DFT results

MgWRh2 (#123), (110) slab, 6.1 Å film by DFT (LDA) -> surface energy σ 2.49 J/m²
RuPtAl2 (#123) by DFT-PBEsol -> volume per atom 13.5 Å³/atom
MgLaCu2Al (#119) by v2-sregTM -> D(E) averaged from about 0.4 eV below to about 0.4 eV above EF 0.762 states/eV per atom
MgCdZn4Te6 (#25), neutral Te self-interstitial (Te_i), 24-atom cell, from the pure elements by DFT-HSE06 (remark: doubtful: it includes the strain energy of another functional's geometry) -> defect formation enthalpy ΔHf 2.20 eV
Hf2Ga2Al (#43), (100) slab, 7.0 Å film by BLYP (remark: doubtful: it includes the strain energy of another functional's geometry) -> surface energy σ 1.14 J/m²
Pd2Ni2AgIn5 (P3m1) by DFT-r2SCAN -> volume per atom 18.5 Å³/atom
CaHfO3 (R-3), (0001) surface, 10.1 Å film by OFR2 -> IP 4.01 eV
WMnFeAl (#216), (110) slab, 4.1 Å film by DFT-HSE06 (remark: doubtful) -> E_vac − EF 4.83 eV
ZrSnS4 (#4), (100) slab, 6.2 Å film by DFT-PBEsol -> E_vac − E_CBM 5.20 eV
TaNiGa (#107) by DFT-r2SCAN -> enthalpy of formation -0.30 eV atom⁻¹
AuAl (I4/mcm), Si substituting for Al, 1 in 16 by DFT-r2SCAN -> substitutional energy 0.63 eV
Cu2SiS2Se (#44), (010) slab, 16.5 Å film by DFT-r2SCAN -> E_vac − E_CBM 4.07 eV
MgY3Rh8 (#8), neutral Y-site vacancy (V_Y) (next to 3 Mg, 12 Rh and 1 Y), 36-atom cell, from the pure elements by MACE-MPA-0 (machine-learned potential) -> defect formation enthalpy ΔHf 3.92 eV
BaSrPtSi (R3m), (11-20) surface, 6.4 Å film by r²SCAN+SOC -> D(E) averaged from about 0.2 eV below to about 0.2 eV above EF 0.892 states/eV per atom
ScPd2In2 (#164), neutral Sc on the In site (Sc_In), 30-atom cell by DFT-r2SCAN -> D(E) averaged from about 0.4 eV below to about 0.4 eV above EF 0.371 states/eV per atom
Rb2CdSnTe4 (#121) by DFT-PBEsol -> average electron effective mass 0.30 mₑ
zinc silicate-II, Cr substituting for Si (Cr_Si), 1 in 4 by DD-r²SCANH -> theoretical largest eigenvalue gap in the neighborhood of the Fermi level 5.566 eV, theoretical energy gap between occupied and unoccupied states 5.566 eV, total spin magnetic moment of the cell 2 μ_B, largest local spin magnetic moment μ_spin 1.708 μ_B [lab value: undoped Zn2SiO4 (willemite, R-3): band gap = 5.4 eV]
SrAu3 (#166) by PET-OMAD-S (machine-learned potential) -> volume per atom 23.3 Å³/atom
Y2NiZnO6 (#148) by DFT-PBEsol -> enthalpy of formation -2.33 eV atom⁻¹
Pt5Ni6 (#1), neutral Ni-site vacancy (V_Ni) (site 5 of 6), 33-atom cell by HSEsol -> D(E) averaged from about 0.4 eV below to about 0.4 eV above EF 0.342 states/eV per atom, electron spin polarization in an energy window around EF -34.03 %, total spin magnetic moment of the cell 22.83 μ_B, largest local spin magnetic moment μ_spin 1.284 μ_B
ordered InP0.125As0.75Sb0.125 (#42), neutral Sb on the As site (Sb_As) (site 2 of 2), 32-atom cell by DFT-r2SCAN -> average outward breathing displacement of the defect's nearest neighbours 0.129 Å, maximum atomic displacement in the host lattice 0.143 Å
Ti2VMo2 (#166), (0001) slab, 18.0 Å film by DFT-HSE06 -> E_vac − EF 3.45 eV
Cu2CdSiS4 (#121), (100) slab, 8.1 Å film by DFT-HSE06 -> mean distance to the closest neighbouring atom 2.178 Å, film thickness t from the outermost nuclear positions 8.294 Å, closest atom–atom distance 2.079 Å
Ru2Ni2Cu (#139) by DFT-PBEsol -> B0 250 GPa
CaNi4O8 (#166), Co substituting for Ni (Co_Ni) (site 1 of 2), 1 in 8 by DFT-PBEsol -> substitutional energy -1.00 eV
ordered Mg0.25Hg0.75Se0.25Te0.75 (#25) by DFT-PBEsol -> Debye temperature from elastic wave velocities 146.9 K
ZrTa2NbN4 (P-6m2), (11-20) surface, 4.5 Å film by HISS -> E_vac − EF 4.07 eV
Ta4Nb4CN3 (#156), neutral N-site vacancy (V_N) (site 1 of 3), 48-atom cell by DFT-r2SCAN -> average outward breathing displacement of the defect's nearest neighbours -0.006 Å, maximum atomic displacement in the host lattice 0.028 Å
CsCl-type cobalt monosilicide, Zn substituting for Si (Zn_Si), 1 in 16 by DFT-r2SCAN -> length of lattice vector a 2.761 Å, mean dopant-site bond length (CN = 8) 2.460 Å, change in cell volume per atom -0.136 %
ZrSe2Cl2 (C2/m), sheet, 2 layers by DFT (LDA) -> E_vac − E_CBM 4.76 eV
Ga8PAs4Sb3 (Cm), neutral P-on-Sb antisite (site 1 of 3), 32-atom cell by DFT-HSE06 -> theoretical largest eigenvalue gap in the neighborhood of the Fermi level 0.693 eV, theoretical energy gap between occupied and unoccupied states 0.693 eV
ordered SiSe0.75S0.25 (#5) by DFT (LDA) (remark: doubtful: it relaxed to a cell whose proportions differ from the given one's by over 8%) -> enthalpy of formation -0.25 eV atom⁻¹